Calculated properties

PBEsol on HSE06 geometries run on GaN, H interstitial adjacent to a Fe atom occupying a Ga lattice site (Hᵢ–Fe_Ga), charge +1, spin 5/2, about C3v symmetry, nucleus: Ga with 4 N at 1.90 to 2.01 Å and 1 Fe at 2.65 Å, 2.65 Å from the atom with the most spin, mean of 3 alike (remark: the isotropic part lacks core polarization) finished: isotropic hyperfine parameter a(⁶⁹Ga) = 5.75 MHz, ⁶⁹Ga anisotropic hyperfine parameter b (A∥ = a + 2b) = 1.11 MHz